First-principles data

r2SCAN run on AgZnF3 (P4/mbm, no. 127) finished: electrons per atom (filled shells, Ag 4d) = 10, band centre from the valence band top (filled shells, Ag 4d) = -0.83 eV, electrons per atom (filled shells, Zn 3d) = 10, band centre from the valence band top (filled shells, Zn 3d) = -4.06 eV, electrons per atom (filled shells, F 2p) = 5.8, band centre from the valence band top (filled shells, F 2p) = -3.92 eV
r2SCAN run on Mg6AuBi2 (P-62m, no. 189) finished: electrons per atom (filled shells, Au 5d) = 9.8, band centre from the Fermi level (filled shells, Au 5d) = -5.26 eV, electrons per atom (filled shells, Bi 6s) = 1.9, band centre from the Fermi level (filled shells, Bi 6s) = -11.17 eV, electrons per atom (filled shells, Bi 6p) = 4.9, band centre from the Fermi level (filled shells, Bi 6p) = -2.66 eV
r²SCAN+U+rVV10 run on RbBiCuCl6 (C2, no. 5) finished: electrons per atom (filled shells, Rb 4p) = 6.0, band centre from the valence band top (filled shells, Rb 4p) = -8.80 eV, electrons per atom (filled shells, Bi 6s) = 2.0, band centre from the valence band top (filled shells, Bi 6s) = -8.71 eV, electrons per atom (filled shells, Bi 6p) = 1.8, electrons per atom (filled shells, Cu 3d) = 9.3
r2SCAN run on CuAu2Zn6 (Immm, no. 71) finished: electrons per atom (filled shells, Cu 3d) = 9.8, band centre from the Fermi level (filled shells, Cu 3d) = -3.22 eV, electrons per atom (filled shells, Au 5d) = 9.8, band centre from the Fermi level (filled shells, Au 5d) = -5.01 eV, electrons per atom (filled shells, Zn 3d) = 10, band centre from the Fermi level (filled shells, Zn 3d) = -7.53 eV
r2SCAN run on La2SbS5Br (Pnma, no. 62) finished: electrons per atom (filled shells, La 5d) = 1.7, electrons per atom (filled shells, La 4f) = 0.2, band centre from the valence band top (filled shells, La 4f) = -1.32 eV, electrons per atom (filled shells, Sb 5s) = 1.8, band centre from the valence band top (filled shells, Sb 5s) = -8.07 eV, electrons per atom (filled shells, Sb 5p) = 2.4
r²SCAN+rVV10 run on C8H9NO (P-1, no. 2) finished: electrons per atom (filled shells, C 2p) = 2.8, band centre from the valence band top (filled shells, C 2p) = -4.81 eV, electrons per atom (filled shells, H 1s) = 0.7, band centre from the valence band top (filled shells, H 1s) = -5.75 eV, electrons per atom (filled shells, O 2p) = 4.7, band centre from the valence band top (filled shells, O 2p) = -3.60 eV
r2SCAN run on ordered Cs0.5Rb0.5CuF4 (I-4, no. 82) finished: electrons per atom (filled shells, F 2p) = 5.6, band centre from the valence band top (filled shells, F 2p) = -1.91 eV
r2SCAN run on Ta4CoAs (I422, no. 97) finished: electrons per atom (filled shells, As 4p) = 3.6, band centre from the Fermi level (filled shells, As 4p) = -5.58 eV